{"compound": "ordered Sb2S0.5SeTe1.5", "space_group": "Cm", "system": "two-dimensional crystal, 2 layers", "method": "HSE06@PBE", "remark": "doubtful", "ionization energy [eV]": 4.69}
{"compound": "Ca2PI(11-20) surface", "space_group": "R-3m", "system": "12.9 Å film", "method": "GGA-PBE", "ionization energy [eV]": 3.90}
{"compound": "Ge3SSeTe(11-20) surface", "space_group": "P3m1", "system": "4.0 Å film", "method": "HSE06", "ionization energy [eV]": 5.15}
{"compound": "ordered Sc0.75In0.25N(100) surface", "space_group": "I4/mmm", "system": "9.0 Å film", "method": "HSE03", "ionization energy [eV]": 4.38}